r²SCAN predicts that monoclinic LaP5 (lanthanum phosphide) (P21/m) has a stiffness matrix element C11 of 132 GPa, a stiffness matrix element C12 of 37.3 GPa, a stiffness matrix element C13 of 35.6 GPa, a stiffness matrix element C22 of 157 GPa, a stiffness matrix element C23 of 25.7 GPa and a stiffness matrix element C33 of 34.8 GPa.
r²SCAN gives orthorhombic Y2CoCuGe4 (yttrium cobalt copper germanide) (Amm2) a stiffness matrix element C11 of 145 GPa, a stiffness matrix element C12 of 77.7 GPa, a stiffness matrix element C13 of 96.9 GPa, a stiffness matrix element C22 of 139 GPa, a stiffness matrix element C23 of 71.0 GPa and a stiffness matrix element C33 of 173 GPa.